First-principles data

r2SCAN+rVV10 run on Ag2HgGeTe4 (I-4) finished: electronic density of states N(EF) with SO coupling = 0.008 per eV per atom
r2SCAN+rVV10 run on Nb2Te3 (C2/m, No. 12) finished: electronic density of states N(EF) with SO coupling = 0.39 per eV per atom
r2SCAN+rVV10 run on CdHg2Se2S (Cmc2_1, No. 36) finished: electronic density of states N(EF) with SO coupling = 0.01 per eV per atom
r2SCAN run on Ta2C (Pnma, No. 62) finished: electronic density of states N(EF) with SO coupling = 0.16 per eV per atom, cohesive energy with SOC = 8.25 eV/atom [measured: Ta2C (hexagonal): cohesive energy = 8.58 eV per atom (atomization energy from thermochemical data at 298 K)]
r2SCAN run on Zn3Pt (I4/mmm, No. 139) finished: electronic density of states N(EF) with SO coupling = 0.21 per eV per atom, cohesive energy with SOC = 2.82 eV/atom
r2SCAN run on famatinite Cu3SbS4 (I-42m) finished: electronic density of states N(EF) with SO coupling = 0.12 per eV per atom
r2SCAN+rVV10 run on Dy6FeTe2 (P-62m) (remark: 4f levels left out) finished: electronic density of states N(EF) with SO coupling = 0.78 per eV per atom
r2SCAN run on BiNi2O4 (Fd-3m) finished: electronic density of states N(EF) with SO coupling = 0.31 per eV per atom
r2SCAN run on NiAs-type RhTe finished: electronic density of states N(EF) with SO coupling = 0.58 per eV per atom
r2SCAN run on AlHf2N MAX phase finished: electronic density of states N(EF) with SO coupling = 0.32 per eV per atom, cohesive energy with SOC = 6.28 eV/atom
r2SCAN run on Nb3SnS6 (P6_322, No. 182) finished: electronic density of states N(EF) with SO coupling = 0.29 per eV per atom
r2SCAN run on InPtSr2O6 (P2_1/c, No. 14) finished: electronic density of states N(EF) with SO coupling = 0.55 per eV per atom
r2SCAN+rVV10 run on Hg4Se3S (Pmn2_1, No. 31) finished: electronic density of states N(EF) with SO coupling = 0.001 per eV per atom
r2SCAN+rVV10 run on BiGa4As3 (P-43m, No. 215) finished: electronic density of states N(EF) with SO coupling = 0.00 per eV per atom
r2SCAN+rVV10 run on La4SbTe2Se (P2/m, No. 10) finished: electronic density of states N(EF) with SO coupling = 0.50 per eV per atom
r2SCAN run on CsW2O6 (Fd-3m) finished: electronic density of states N(EF) with SO coupling = 0.44 per eV per atom